Calculated properties

Calculations on the gas-phase reaction ZnMe(OtBu) → ZnMe + OtBu with a collision-limit estimate on ωB97M-V//PBE0-D3(BJ) (remark: not checked against measurements; unsure, as CCSD(T) disagrees) yield a common logarithm of an upper bound on the high-pressure-limit rate constant in s⁻¹ at 200 °C of -22.8, a common logarithm of an upper bound on the high-pressure-limit rate constant in s⁻¹ at 300 °C of -15.7 and a common logarithm of an upper bound on the high-pressure-limit rate constant in s⁻¹ at 400 °C of -10.6. Calculations on the sulfur-fluorine pair (S(O)–F(O)) in α-quartz silica (charge -1, atom: Si with 2 O at 1.66 to 1.67 Å, 1 F at 1.68 Å, 1 S at 2.30 Å and 1 Si at 2.39 Å, 1.1 Å from the defect) with DFT (r2SCAN) yield a ground-state Bader charge of Si of 2.62 e and a Bader charge difference Δq of Si (defective minus pristine crystal) of -0.61 e. Calculations on the aqueous half-reaction [Mn(H2O)6]³⁺ + e⁻ ⇌ [Mn(H2O)6]²⁺ with ωB97M-V/SMD//B3LYP-D4 with no outer waters and a literature proton hydration energy (remark: this method missed its lab check; the method's mean absolute error on like measurements is 0.49 V) yield a standard reduction potential vs. SHE of 2.62 V. Calculations on the Ca + Ir system (two neutral atoms in free space) (lowest state found, referenced to the free atoms) with scalar-relativistic Hartree-Fock (remark: not checked against measurements; lacks spin-orbit coupling, which matters here) yield a two-body interaction energy at 1.6 Å separation of 9.391 eV, a two-body interaction energy at 1.8 Å separation of 4.687 eV and a two-body interaction energy at 2 Å separation of 2.534 eV. With PBE0-D3(BJ)//ωB97X-D3(BJ), we obtain for the gas-phase dissociative electron attachment e⁻ + YH(vinyl)2 → Y(vinyl)2⁻ + H (remark: not checked against measurements) a thermodynamic threshold energy at 0 K of 2.36 eV. With r²SCAN+rVV10//rev-vdW-DF2, we obtain for the reaction MoOF2* → MoOF* + F* on Mo(110) (remark: the same calculation in rev-vdW-DF2 missed its lab check) an E_a from the adsorbed reactant of 0.48 eV. With ωB97M(2)//PBE0-D3(BJ), we obtain for the gas-phase reaction Ti(NEt2)(OMe)3 → TiH(OMe)3 + EtN=CHMe (remark: not checked against measurements) a reaction enthalpy change, ΔH_rxn (298 K) of 167.7 kJ/mol. Calculations on the elementary step RhCl(CO)₂* → RhCl(CO)* + CO* on Rh(111) in the presence of 7.9 preadsorbed CO per nm² (surface cell area 1.01 nm²) with r²SCAN+rVV10//rev-vdW-DF2 (remark: the same calculation in rev-vdW-DF2 missed its lab check on clean surfaces' barriers; any barrier to entering the layer is left out; the slab's lower magnetic state isn't used) yield a transition-state level on the energy profile, with the gas-phase reactant as zero of -2.54 eV. With DFT (r2SCAN), we obtain for Sc-doped polar orthorhombic Hf₀.₅Zr₀.₅O₂ (Pca2₁) with Sc on 6.25% of cation sites and charge-compensating vacancies on 1.56% of O sites ((001) film, +1% biaxial strain, Hf₁₅Zr₁₅Sc₂O₆₃ SQS cell, single domain, axis 1 = long axis, axis 3 ∥ P (fluorite reference)) (remark: not checked against measurements) a d33,f along the film normal of -4.02 pm/V. Calculations on the reaction CaCl* + F* → Ca vacancy + CaFCl(g) at a top Ca atom (originally bonded to 7 F) on (111) facet of CaF₂ (1.52 nm² surface cell) with HSE06-D3(BJ)//r²SCAN+rVV10 (remark: not checked against measurements) yield an E_des of the etch product of 6.46 eV. With r²SCAN+rVV10//rev-vdW-DF2, we obtain for CC(O)CC(CF₃)O(a) → CC(O)CC(CF₂)O(a) + F(a) on the Al-terminated (001) face of θ-CuAl₂ (remark: not checked against measurements; the surface itself rearranges) a reaction energy with each species adsorbed separately of -1.57 eV. With scalar-relativistic LDA, we obtain for the Ar + Xe system (two neutral atoms in free space) (lowest state found, referenced to the free atoms) (remark: the same calculation in r2SCAN missed its lab check on noble gases' repulsion below 80 eV) a two-body interaction energy at 2 Å separation of 7.929 eV, a two-body interaction energy at 2.2 Å separation of 4.257 eV, a two-body interaction energy at 2.4 Å separation of 2.198 eV, a two-body interaction energy at 2.6 Å separation of 1.076 eV, a two-body interaction energy at 2.8 Å separation of 0.485 eV and a two-body interaction energy at 3 Å separation of 0.188 eV. Calculations on the nitrogen-on-oxygen substitutional defect in InGaZnO₄ (amorphous, 3 K/ps cooling) (O site, original bond lengths Zn–O 1.96 Å, Ga–O 2.02 Å, In–O 2.19 and 2.26 Å, E_F at the CBM, referenced to ½N₂ and ½O₂) with DFT (r2SCAN) (remark: a learned potential made the glass; not checked against measurements, and a related check on crystals missed; one site in one model) yield a formation energy of the defect in the +1 charge state of 5.38 eV and a formation energy of the defect in the -1 charge state of 3.92 eV. Calculations on the reaction C2H5O* → C2H4 + O* + H* at a full inhibitor layer of ethanol (bound by EtOH + OH* → C2H5O* + H2O; 4.7 per nm²) on OH-terminated amorphous Ta₂O₅ (4.7 OH nm⁻²) (1.27 nm² supercell) with transition-state theory on r²SCAN+rVV10 (remark: this method missed its lab check on layers' densities and losses; one patch of a glass that a learned potential made; the loss may only thin the layer; the slab has a lower form) yield a log10 of the net rate per site in s⁻¹ at 150 °C, for this reaction in the absence of competing ones of -9.9, a log10 of the net rate per site in s⁻¹ at 250 °C, for this reaction in the absence of competing ones of -5.6, a log10 of the net rate per site in s⁻¹ at 350 °C, for this reaction in the absence of competing ones of -2.7 and a log10 of the net rate per site in s⁻¹ at 450 °C, for this reaction in the absence of competing ones of -0.5. With DFT (r2SCAN), we obtain for an In atom (bonded to 5 O; to 6 O without the defect; 2.50 Å from the defect) at an O vacancy holding two H (charge +2; as one H on metal and a hydroxyl; the missing O was bonded to 2 In, 1 Ga and 1 Zn; nearest metals Ga at 1.8 Å, In at 2.2 Å, Zn at 2.5 Å, In at 2.5 Å and In at 3.6 Å) in amorphous indium gallium zinc oxide with an atomic ratio of In:Ga:Zn = 2:3:1 (remark: such values missed their lab check, which had only other elements; a learned potential made the glass) a ¹¹⁵In nuclear quadrupole coupling constant (C_Q) of 212 MHz and a quadrupolar asymmetry of 0.43. With DFT (r2SCAN), we obtain for tetragonal P42/nmc ZrO₂ with Pr substituting 6.25% of the cation sites and charge-compensating vacancies on 1.56% of the O sites (unstressed, disorder represented by a single Zr₃₀Pr₂O₆₃ quasirandom cell) (remark: not checked against measurements; 4f levels left out) a theoretical energy gap (counting any defect levels) of 4.46 eV.